DFT results

Crystal & Space group & Functional & Remark & Total magnetic moment per atom [Bohr magnetons per atom] & expt. \\
\hline
antiperovskite Fe3NiN & - & r2SCAN meta-GGA & - & 1.8 & saturation moment per atom 1.44 μB \\
La3MnInS7 & P63 & HSE06 hybrid DFT & not the ground state & 0.4 & - \\